Simulation summary

Compound, Symmetry, Theory, Calculated band-gap energy [eV]
ordered Mg0.8Zn0.2Se, "R3m, #160", DD-r2SCANH with spin-orbit coupling, 3.72